DFT results

Task: estimate the PBEsol result for Si: silicon with 2 B and 1 Pt added, and 1 Si removed, in charge state −2, structure 6ad469.
Answer: energy relative to the starting structure -0.97 eV

Task: estimate the r2SCAN meta-GGA result for BN: monolayer hexagonal BN with 1 C, 1 O and 1 H added, and 1 B and 2 N removed, structure 02f426.
Answer: energy relative to the starting structure -2.07 eV